Simulation summary

| crystal | space group | system | theory | step relaxation energy per period (unrelaxed minus relaxed) [meV] | number of missing neighbors within 2.94 Å per step period, in excess of those of the terraces | translational period parallel to the ledge [angstrom] | height difference between adjacent terraces [angstrom] |
|---|---|---|---|---|---|---|---|
| Ni | Fm-3m | step along [010] on the (100) surface, unreconstructed, one layer high, from the vicinal (401) surface with terraces 6.9 Å wide | DFT (PBEsol) | 59 | 2 | 3.46 | 1.73 |